Computed values

InGaZnO$_4$ (space group #10), N atom occupying an O lattice site next to a Li atom occupying a Zn lattice site, Ga and Zn ordered in rows, charge +1, spin 1/2, on the O site with 2 Ga and 2 Zn at a mean 2.03 Å, about C1 symmetry, nucleus: O with 1 N at 1.35 Å and 1 In at 2.16 Å, 1.35 Å from the atom with the most spin
functional: HSE06 hybrid DFT
remark: this charge is never the stable one
¹⁷O isotropic hyperfine coupling constant: -35.8 MHz
anisotropic part b of the ¹⁷O hyperfine interaction (A∥ = a$_{iso}$ + 2b): -63.3 MHz
e²qQ/h for ¹⁷O: -11.1 MHz
EFG asymmetry parameter η: 0.84
Voronoi spin population of the atom: 0.361 electrons
s-orbital spin population in the atom's PAW sphere: 0.007 electrons

Al$_3$Ti (space group #139), (112)-oriented surface, axes: 3.8 × 3.8 × 8.6 Å
functional: optB88-vdW//rev-vdW-DF2
remark: not checked against measurements
work function φ: 4.32 eV

amorphous SiO2 with 4.1 OH per nm², reaction [C2H3O2]* + Ru(dmpd)2 → dmpd* + [C2H3O2]Ru(dmpd) (Ru(dmpd)2 = bis(2,4-dimethylpentadienyl)ruthenium) at a full inhibitor layer of acetic acid (bound by AcOH + OH* → C2H3O2* + H2O; 3.4 per nm²), less one molecule per cell,, 1.45 nm² cell, gas at 10 Pa
functional: transition-state theory on r²SCAN+rVV10
remark: not checked against measurements; a higher saddle may lie on the way; a lower path may exist; from a constrained structure, not a true saddle; one patch of a glass that a learned potential made; the slab has a lower form; with estimated vibrations
log10(A / s⁻¹) for the reaction from the adsorbed state at 250 °C: 13.5
log10 of the rate constant from the adsorbed state in s⁻¹ at 250 °C: -25.7

process HfF$_3$(NH$_3$)(g) + e⁻ → HfF$_2$(NH$_3$)(g) + F⁺(g) + 2e⁻
functional: ωB97M-V//ωB97X-D3(BJ)
remark: not checked against measurements; the spin-orbit correction may lower a closed shell slightly too much
thermochemical threshold E$_{th}$(0 K): 24.05 eV

(110) surface of molybdenum with a 2×1 superstructure of oxygen in threefold hollows at half-monolayer coverage, C atom (in C2H5; bonded to 2 H and C, and to 2 Mo of the surface) of reacted GaEt3 (split into C4H10Ga (on O) and C2H5 (on Mo)), surface coverage 0.89 nm⁻²
functional: RPBE ΔSCF on r²SCAN+rVV10 geometries
remark: not checked against measurements; other products may be lower
core-level C 1s binding-energy shift (relative to C bonded to 2 H, C and Ga in gaseous GaEt3, after adding the adsorbate-free surface's work function): -0.88 eV

gaseous GaEt, name: ethylgallium
functional: ωB97M-V//ωB97X-D3(BJ)
remark: not checked against measurements
adiabatic ionization energy: 7.38 eV

bare TiN(100) surface, Cl atom (bonded to Ta, and to Ti of the surface; one of 4 alike) of intact adsorbed TaCl5, surface coverage 0.86 nm⁻²
functional: r²SCAN+rVV10
Cl–Ta bond length: 2.43 Å
Cl–Ti bond length to the surface: 2.46 Å
height h above the top non-H atom of the adsorbate-free slab: 2.4 Å

gas-phase reaction InMe2(NC4H8) → InMe2 + NC4H8, NC4H8: pyrrolidino
functional: PBE0-D3(BJ)
d(In-N) to the leaving ligand in the reactant: 2.031 Å
total Mayer-Wiberg bond order to the leaving ligand: 0.93
relaxed force constant of the cleaved bond, before cleavage: 274 N/m
atoms-in-molecules (AIM) charge on the leaving ligand in the reactant: -0.56 e
vertical bond dissociation energy, electronic energy only: 276 kJ/mol

non-crystalline Hf$_2$Si$_2$O$_5$N$_2$, reaction Hf-N + H2O → Hf-OH + H-N of one molecule with one Hf-N bond, lowest obtained in a survey of bonds of the same type
functional: r²SCAN on r²SCAN+rVV10 geometries
remark: the same calculation in r2SCAN+rVV10 missed its lab check on reaction energies; a learned potential made the glass; the search is unsure in glasses with a metal; the attacked bond doesn't fully break
net reaction energy E$_{rxn}$ (reference: molecule in vacuum and empty glass matrix, negative values favorable): -1.51 eV

diamond cubic Si (space group Fd-3m), interstitial Zn, net spin 1 μB at charge +1 and 0 μB at charge 0
functional: r2SCAN meta-GGA
remark: this method missed its lab check
(0/+1) level relative to the valence band maximum: 0.39 eV
(0/+1) level's depth below the conduction band minimum: 0.38 eV

C-type (bixbyite) Y$_2$O$_3$(111) without adsorbates, surface Y atom (bonded to 5 O, and to O of the adsorbate; 1.0 Å below the adsorbate-free surface's top heavy atom) beside reacted MoO2Cl2 (split into ClMoO2 (on O and Y) and Cl (on Y)), surface coverage 0.52 nm⁻²
functional: r²SCAN on r²SCAN+rVV10 geometries
remark: other products may be lower
ground-state Bader charge of Y: 2.20 e
Bader charge of Y with the core hole (hole charge included): 2.51 e

hydroxylated wurtzite ZnO(0001) (5.6 bridging OH/nm²), Cl atom (in BCl; bonded to B) of reacted BCl3 (split into BCl (on O) and 2 × Cl (on Zn)), surface coverage 0.92 nm⁻²
functional: PBEsol ΔSCF on r²SCAN+rVV10 geometries
remark: not checked against measurements; the slab has an unscreened polarization field; other products may be lower
Cl 2p3/2 core-electron binding energy shift (ΔCEBE) relative to Cl bound to B in an isolated BCl$_3$ molecule: -3.79 eV

V2CAs (space group P63/mmc), r2SCAN structure
functional: LAK
Fermi velocity averaged over the Fermi surface: 4.02 ×10⁵ m/s

bare RuAl(110) surface, surface Ru atom (bonded to 2 H, 6 Al and 4 Ru, and to B of the adsorbate; 0.2 Å above the adsorbate-free surface's top heavy atom) beside reacted B2H6 (split into B2H4 (on Ru) and 2 × H (on Ru)), surface coverage 1.00 nm⁻²
functional: PBEsol ΔSCF on r²SCAN+rVV10 geometries
remark: its lab check passed, but had no case like this; its calibration, in a metal, may not carry over; other products may be lower
Ru 3d5/2 binding energy (referenced to the Fermi level, calibrated to one measured line): 279.40 eV

Mo adatom on Al-terminated A15 Mo3Al(210), non-reconstructed surface, lowest-γ termination
functional: DFT (PBEsol)
remark: the same calculation in r2SCAN missed its lab check on pure metals' adatoms; this ideal face wouldn't be stable in equilibrium
E$_m$ (∥ [001]): 1.45 eV
E$_a$ of diffusion ∥ [001], formation energy included, stoichiometric crystal at 300 °C: 1.88 eV

ferroelectric orthorhombic HfO$_2$, Re atom occupying a Hf lattice site
functional: HSE06 hybrid DFT
remark: spin-orbit coupling matters here, and is left out; less sure for a partly filled d or f shell; the host's gap may be too narrow
(+2/+3) level relative to the valence band maximum: 1.49 eV
(+2/+3) level's depth below the conduction band minimum: 4.59 eV
(+1/+2) level relative to the valence band maximum: 1.84 eV
(+1/+2) level's depth below the conduction band minimum: 4.23 eV
(0/+1) level relative to the valence band maximum: 3.07 eV
(0/+1) level's depth below the conduction band minimum: 3.01 eV